[DFT (r2SCAN)] C14 TaMn2: largest sphere-integrated spin magnetic moment = 2.76 μ_B, stabilization energy of the best altermagnetic state over the best competing magnetic state = -76 meV per magnetic atom
[r2SCAN+rVV10 shifted to the HSE06 gap] monoclinic SmTbNBr3 in C2/m: long-wavelength index of refraction = 2.09, high-frequency dielectric constant = 4.36, refractive index at 589 nm = 2.16, double refraction at long wavelengths = 0.062, birefringence at 589 nm = 0.073, Vd = 21
[r2SCAN+rVV10 shifted to the HSE06 gap] monoclinic CsHgBr2F in P2_1/m: long-wavelength index of refraction = 1.88, high-frequency dielectric constant = 3.52, refractive index at 589 nm = 1.94, double refraction at long wavelengths = 0.127, birefringence at 589 nm = 0.143, Vd = 18
[r2SCAN+rVV10 shifted to the HSE06 gap] monoclinic WO2IBr in Cc: refractive index at 589 nm normal to the bc plane = 3.05, n (E ∥ b, λ = 589 nm) = 3.19, refractive index at 589 nm for light polarized along c = 3.85
[r2SCAN+U] Fe2WO6 in Pbcn: m*h,a = 1.4 m0, hole effective mass along c = 4.6 m0, b-axis hole mass mh,b = 14 m0
[DFT (r2SCAN)] tetragonal Ce4NpS10 in I4/m: S 3p orbital occupancy per atom = 4.4, centre of gravity of the occupied S 3p states with respect to the top of the valence band = -1.83 eV
[DFT (r2SCAN)] EuNH in Pnma: net spin moment = 2.33 μ_B/atom
[DFT (r2SCAN)] orthorhombic Nb2Co2Ni in Immm: Néel transition temperature = 201 K, magnetic transition temperature (MFA) = 318 K, Curie–Weiss temperature = 100 K, magnon energy bandwidth = 404 meV, maximum magnon velocity = 50 km s⁻¹, spin-wave velocity along the slowest direction = 40 km s⁻¹
[DFT (r2SCAN)] monoclinic Y4Zn2S in C2/m: shear modulus μ = 35.7 GPa, Young's modulus = 90.3 GPa, Poisson coefficient = 0.27, density = 4.97 g/cc, inverse volume compressibility = 64.4 GPa, universal anisotropy index (5G_V/GR + KV/KR − 6) = 0.97
[r2SCAN+rVV10] rhombohedral Cs2InSbI6 in R-3: size of the In NMR quadrupolar coupling CQ = 8.90 MHz, highest ν_NQR(In) = 1.48 MHz, principal component of the electric field gradient at the iodine site = 45.6 ×10²¹ V/m², iodine electric field gradient (EFG) asymmetry parameter = 0.01, size of the I NMR quadrupolar coupling CQ = 759 MHz, highest ν_NQR(I) = 228 MHz
[DFT (r2SCAN)] cubic SrPd3Hf4O12 in Im-3: Pd 4d orbital occupancy per atom = 8.6, centre of gravity of the occupied Pd 4d states with respect to the top of the valence band = -1.75 eV, Hf 5d orbital occupancy per atom = 1.7, centre of gravity of the occupied Hf 5d states with respect to the top of the valence band = -4.49 eV, O 2p orbital occupancy per atom = 5.0, centre of gravity of the occupied O 2p states with respect to the top of the valence band = -3.66 eV
[DFT (r2SCAN)] hexagonal TiPtAl in P-62m: resistivity–mean free path product along the worst axis = 334 ×10⁻¹⁶ Ω m²